Calculated properties

Calculations on pyridine adsorbed on amorphous InGaZnO4 with 6.9 OH per nm² (molecular adsorbate, areal density 0.86 nm⁻²) with r²SCAN+rVV10 (remark: not checked against measurements; one small patch, and a learned potential made the glass; the surface is metastable, as it has a lower form; a bond of the surface opens) yield an adsorption energy E_ads (negative = exothermic) of -1.08 eV. Calculations on O in place of one Si atom in the top plane of the Si-terminated hexagonal MoSi2(10-11) surface (relaxed O position: off-site) with r²SCAN+rVV10 on rescaled rev-vdW-DF2 geometries (remark: the same calculation in rev-vdW-DF2 missed its lab check on pure metals; metastable, as the impurity lies lower away from the site) yield a substitution energy of O for Si (O referenced to gas-phase H₂O minus H₂, Si to solid Si) of 0.31 eV and an energy of segregation from the corresponding site 4.5 Å deep to this site (negative if favorable) of -2.79 eV. With r²SCAN+rVV10, we obtain for a freestanding (100)-oriented HfO₂ thin film 8 cation layers thick, cut from the ferroelectric orthorhombic Pca2_1 phase (P ∥ c, 2 × (O → 2 F) per face, 25 Å² cell) (remark: not checked against measurements) a mean cation q_Bader (cation layer 1 from the surface, two-face average) of 2.74 e, a mean cation q_Bader (cation layer 2 from the surface, two-face average) of 2.66 e, a mean cation q_Bader (cation layer 3 from the surface, two-face average) of 2.66 e and a mean cation q_Bader (cation layer 4 from the surface, two-face average) of 2.66 e. With r²SCAN+rVV10//rev-vdW-DF2, we obtain for O adatom on Al/Ir-terminated IrAl(110) (remark: the same calculation in rev-vdW-DF2 missed its lab check) a formation energy with H₂O(g) and H₂(g) as reference states of -0.36 eV. Calculations on the band of the Si-N stretch of NH2 bonded to Hf and Si (mixed with the motion of the slab's own bonds; 2 modes per cell) at the reacting site after the step N-H* + HfCl4 → N-HfCl3* + HCl on α-cristobalite SiO2(101) with 4.9 NH2 per nm² (1.6 nm² cell) with DFT (PBEsol) (remark: such values missed their lab check in r2SCAN+rVV10; one of several forms of this termination; the product may have lower forms) yield an intensity-weighted mean harmonic frequency of 814 cm-1. With r2SCAN meta-GGA, we obtain for a freestanding [111]-oriented nanowire, 1.22 nm in diameter, of iridium (Fm3̄m, No. 225) (55 atoms per unit cell) a fraction of bulk bonds broken in the ideal cut (bond cutoff 3.27 Å) of 22 % and a fraction of atoms with CN < CN_bulk in the ideal bulk-truncated structure of 65 %. With harmonic transition-state theory on rev-vdW-DF2, we obtain for the reaction Ru(EtCp)(dmpd)* → Ru(CH3C(CH)CHC(CH2)CH3)(EtCp)* + H* on Ru(0001) precovered with 7.5 O per nm² (1.59 nm² cell, dmpd: 2,4-dimethylpentadienyl) (remark: this method missed its lab check on clean surfaces' barriers; any barrier to entering the layer is left out; may be too fast, as any rise to the separated fragments isn't counted) a log₁₀ of the reaction probability per gas-surface collision at 300 °C, without blocking by the layer of 0.0. With PBE0-D3(BJ)//ωB97X-D3(BJ), we obtain for the reaction TiOF₂(g) → TiF₂(g) + O(g) (remark: not checked against measurements) a ΔE_diss(0 K) of 6.48 eV. With harmonic transition-state theory on optB88-vdW//rev-vdW-DF2, we obtain for the step in which surface-bound Al(N(CH₃)₂)2 and ScBr₃ react to leave Al(N(CH₃)₂)2Br and ScBr₂ bound to the (111) face of Al₃Sc terminated by aluminum and scandium (remark: the same calculation in rev-vdW-DF2 missed its lab check on barriers) a log₁₀(k1/s⁻¹), forward step, per site with θ = 1 for each adsorbed reactant, T = 200 °C of 3.6, a log₁₀(k1/s⁻¹), forward step, per site with θ = 1 for each adsorbed reactant, T = 300 °C of 5.0 and a log₁₀(k1/s⁻¹), forward step, per site with θ = 1 for each adsorbed reactant, T = 400 °C of 6.0. Calculations on adsorbed Ta(NH)F₂ on ε-TaN(101̄1) (N termination) with rev-vdW-DF2 (remark: this method missed its lab check) yield a ΔE_form (ref. Ta(s), HF(g), NH₃(g), H₂(g)) of -5.46 eV. Calculations on a surface Mo atom (bonded to O and 10 Mo, and to O and C of the adsorbate; 1.1 Å below the adsorbate-free surface's top heavy atom) beside intact adsorbed W(CO)6 on Mo(110)-(2×1) with 0.5 ML of O in threefold hollow sites (surface concentration Γ = 0.89 nm⁻²) with r²SCAN+rVV10 (remark: at best metastable, as a reacted form is lower) yield a Mo–O bond length of 2.07 Å, a min. Mo-Mo bond distance of 2.60 Å, a largest bonded Mo–Mo distance of 3.17 Å, a surface–adsorbate Mo–O bond length of 2.17 Å and a surface–adsorbate Mo–C bond length of 2.47 Å. With PBEsol + harmonic transition-state theory on rescaled r²SCAN geometries and vibrations, we obtain for interstitial B (Bᵢ) diffusion in ruthenium aluminide (Pm3̄m, No. 221) (B₂H₆ and H₂ partial pressures of 1 bar each, dilute-solution approximation, compound formation neglected) (remark: not checked against measurements; beyond the dilute limit, so only a formal value) a log10 P (permeability in atoms/m/s, T = 400 °C) of 12.2 and a log10 P (permeability in atoms/m/s, T = 800 °C) of 18.4. Calculations on the gas-phase reaction Ti(NMe2)3(NEt2) → Ti(NMe2)2(NEt2) + NMe2 with r²SCAN-D4//PBE0-D3(BJ) (remark: not checked against measurements) yield a BDE at 298 K of 323.3 kJ mol⁻¹. With transition-state theory on ωB97M-V//r²SCAN+rVV10, we obtain for butyltrihydroxysilane adsorbed on amorphous Si3N4 with 4.3 NH2 and 4.3 NH per nm² (1.16 nm² cell, gas at 10 Pa) (remark: not checked against measurements; one patch of a glass that a learned potential made; the slab has a lower form) a log10 of the equilibrium site occupancy (fraction of sites) by the intact molecule at 250 °C, neglecting reactions of -3.2. Calculations on an In atom (in ClIn; bonded to Cl, and to 3 Cu of the surface) of reacted InCl3 (split into ClIn (on Cu) and 2 × Cl (on Cu)) on bare Cu(111) (coverage 1.14 per nm²) with PBEsol ΔSCF on r²SCAN+rVV10 geometries (remark: its lab check passed, but had no case like this; its calibration, in a metal, may not carry over; other products may be lower) yield an In 3d5/2 BE (vs. EF, one-point calibration to experiment) of 444.30 eV. Calculations on Si-doped t-HfO₂ (P42/nmc) with 6.25% cation substitution and 3.12% of O sites vacant, the vacancies left uncompensated (relaxed lattice parameters and positions (zero stress), one Hf₃₀Si₂O₆₂ SQS, no configurational averaging) with r²SCAN+rVV10 yield a mean net Bader charge of Si of 3.31 e, a mean net Bader charge of Hf of 2.65 e and a mean net Bader charge of O of -1.39 e. With PBEsol on HSE06 geometries, we obtain for a vacancy of Ge in diamond-cubic Ge (Fd-3m) (at the measured lattice, charge -1, spin 1/2, about Cs symmetry, nucleus: Ge with 4 Ge at 2.45 to 2.49 Å, 2.49 Å from the atom with the most spin) (remark: probably depends on the cell's size; sensitive to the k-mesh) a N↑ − N↓ in the atom's Voronoi cell of 0.021 electrons. Calculations on H_i in a-Ga-Zn-O (Ga:Zn = 2:1) (OH species in charge state +1, O–Ga bond length 1.83 Å, O–Zn bond length 1.95 Å, nonbonded H···O 1.53 Å to the next O) with r2SCAN meta-GGA (remark: a learned potential made the glass; this method's wavenumbers just missed their lab check) yield a harmonic O–H stretch wavenumber of 2764 cm-1, an O–H bond distance of 1.012 Å and a Bader charge of the hydrogen atom of 0.63 e. Calculations on an In atom (bonded to 5 O at 2.04 to 2.30 Å; 2.8 Å from the defect's centre; 2.4 Å into the amorphous InGa3Zn2O8 from the interface) at an O vacancy with added 2 H (charge +2; 0.9 Å into the amorphous InGa3Zn2O8 from the interface) in a stack of a-Al₂O₃ on a-InGa₃Zn₂O₈ with HSE06 hybrid DFT (remark: one small model of the interface; includes a wider rearrangement of the stack) yield a ground-state In partial charge from intrinsic atomic orbitals of 1.25 e. Calculations on the band of the bend of SiH bonded to three Si (8 modes per cell) at the reacting site after the step Si-H* + Hf(NEtMe)4 → Si-Hf(NEtMe)3* + HNEtMe on fully H-covered Si(111) surface (one terminal H per first-layer Si) (cell area 1.2 nm²) with DFT (PBEsol) (remark: not checked against measurements; the product may have lower forms) yield an absolute IR intensity A per cell (E-field perpendicular to the surface) of 0.1 km/mol. Calculations on a 2-atom Au cluster on bare TiN(111), ending in Ti (lowest form found, unreacted with the surface) with RPBE (remark: the same calculation in r2SCAN+rVV10 missed its lab check; the program warned about an electronic state; the slab's magnetism may be an artefact) yield an average adatom–adatom binding energy per atom of the cluster, isolated-adatom reference (positive = attractive) of -0.01 eV, an energy to remove one atom from the cluster as an isolated adatom of -0.02 eV, a per-atom energy with the bulk metal as zero of -1.12 eV and an E_bind per atom, free-atom reference (positive = stable) of 3.58 eV. With PBEsol ΔSCF on r²SCAN+rVV10 geometries, we obtain for a Cl atom (in C3H7Cl2Si; bonded to Si, and to Zr of the surface; Cl-Si 2.25 Å, Cl-surface Zr 2.73 Å) of reacted Si(nPr)Cl3 (split into C3H7Cl2Si (on O and Zr) and Cl (on Zr)) on hydroxylated monoclinic ZrO₂(1̄11) surface (4.5 bridging OH/nm²) (surface concentration Γ = 0.75 nm⁻²) (remark: not checked against measurements; other products may be lower) a core-level Cl 2p3/2 binding-energy shift (relative to Cl bonded to Si in gaseous Si(nPr)Cl3) of -2.23 eV. With DD-PBE0, we obtain for an O vacancy holding two H in amorphous In-Ga oxide (In:Ga = 1:1) (remark: a learned potential made the glass; not checked against measurements) a SD across sites of the lowest single-hop Ea (2 M–H → M–H + OH, charge state 0) of 0.15 eV and a σ(Ea,min) over sites for a single metal-to-metal H hop, q = 0 of 0.61 eV. With PBEsol + Kubo-Greenwood, we obtain for randomly located carbon interstitial defects (C_i) in nickel monosilicide (Pnma, No. 62) (defect-to-lattice-site ratio 6.2:100, initialized at the site selected by a machine-learned force field, phonons excluded, orientational average) (remark: not checked against measurements; the interstitials may not be on their most stable site; another site could change it twofold or more; many defects may have changed form on relaxing; a cell changed shape, which a film might not allow) an electrical resistivity in the T → 0 limit of 136 micro-ohm cm and a specific residual resistivity of the defects ρ0/c of 22 μΩ cm per % of sites. With r2SCAN meta-GGA, we obtain for an Y substitutional on Si in 4H-silicon carbide (lowest-energy structure taken separately for each charge) (remark: not checked against measurements) a lowest principal elastic dipole moment at charge 0 (positive sign: defect expands the lattice) of 15.2 eV, a second-largest principal component of the elastic dipole tensor for charge state 0 (positive if the defect expands the lattice) of 21.4 eV and a largest eigenvalue of the defect force-dipole tensor at charge 0 (positive when the defect expands the lattice) of 23.6 eV. Calculations on F-43m SiGe with [B_Ge] = 1.5×10²¹ cm⁻³ (6.25% of Ge sites) (periodically doped ordered alloy, neutral impurities, r2SCAN cell parameters from before doping, excluding SOC) with r2SCAN meta-GGA (remark: not checked against measurements) yield a hole Fermi energy measured down from the top of the valence band of 0.438 eV and a Fermi level position below the conduction band minimum of 1.179 eV. Calculations on substitutional Ag on the Nb site at the maximum of the generalized stacking fault energy (GSFE) curve for 1/2[11̄1] slip on the (110) plane in niobium (Im3̄m, No. 229) with r2SCAN meta-GGA yield a Bader charge of Ag at the site nearest the fault plane of -1.05 e, a d_min(Ag–X) at the site nearest the fault plane, X = any neighboring atom of 2.84 Å, a net atomic charge of Ag from Bader analysis, far from the fault of -1.09 e, a shortest interatomic distance to Ag at a site far from the fault of 2.911 Å and a relaxation volume Ω_rel in the bulk-like region distant from the fault of -1.1 Å^3. Calculations on interstitial Fe in bixbyite In2O3 (Ia-3) (in the growth that favours it most, with chemical potentials relative to the elements of 0 eV for Fe) with r²SCAN with HSE06 band edges (remark: a lower state may be missing; an unsure finite-size correction; not checked against measurements) yield an energy of formation for net charge +4 with the electron chemical potential at the VBM of -4.76 eV, an energy of formation for net charge +3 with the electron chemical potential at the VBM of -4.47 eV and a formation energy for EF in the middle of the band gap of -0.56 eV. With rev-vdW-DF2 on r²SCAN+rVV10 geometries, we obtain for the reaction Si-OH + NH3 → Si-NH2 + H2O of one molecule with one Si-OH bond in amorphous SiO2 with one OH group to six Si (modelled as Si36O75H6) (at one 1.61 Å bond picked for a low transition state, with the attacked Si bonded to 4 O, and the leaving O to 1 H and 1 Si at an angle of 131° to the bond) (remark: not checked against measurements; the glass is a bond-switching model) a pre-reactive complex energy relative to the separated reactants (free molecule and empty glass) of -0.25 eV. Calculations on W_Rh at the (111) intrinsic stacking fault in rhodium (Fm3̄m, No. 225) with PBEsol on r²SCAN geometries (remark: not checked against measurements) yield an E_seg at the site nearest the fault plane, negative for binding of -0.157 eV. With DD-PBE0, we obtain for oxygen vacancy (V_O) in amorphous indium gallium zinc oxide with In:Ga:Zn = 1:3:2 (site-averaged, EF at the CBM, relative to ½O₂) (remark: a learned potential made the glass; not checked against measurements) a defect formation energy, q = +2 of 5.25 eV and a defect formation energy, q = 0 of 3.73 eV. With r2SCAN meta-GGA, we obtain for an Al substitutional on Ti in anatase titanium dioxide (remark: this charge state isn't settled) a nearest-neighbor Al-O distance (charge state +3) of 1.72 Å, an Al off-site displacement, q = +3 of 0.49 Å, a nearest-neighbor Al-O distance (charge state +2) of 1.75 Å and an Al off-site displacement, q = +2 of 0.52 Å.